Computed values

r2SCAN on HSE06 geometries predicts that In on Ga's site next to a vacancy of Ga in beta-Ga2O3 [C2/m] (charge -1, spin 1, on the Ga site with 4 O at a mean 1.84 Å and the Ga site with 6 O at a mean 2.00 Å, about Cs symmetry, nucleus: Ga with 6 O at 1.97 to 2.00 Å, part of the defect, 3.78 Å from the atom with the most spin) has a nuclear quadrupole coupling constant (NQCC) of gallium-69 of 10.5 MHz and a net unpaired spin inside the atomic Voronoi polyhedron of -0.001 electrons. DD-PBE0 on HSE06 geometries gives the Cd-P pair (CdGa–PN) in alpha-GaN (charge 0, spin 1/2, about Cs symmetry, nucleus: Ga with 3 N at 1.92 to 1.94 Å and 1 P at 2.22 Å, 2.22 Å from the atom with the most spin, mean of 2 alike) a nuclear quadrupole coupling constant (NQCC) of gallium-69 of 11.0 MHz and a net unpaired spin inside the atomic Voronoi polyhedron of 0.007 electrons.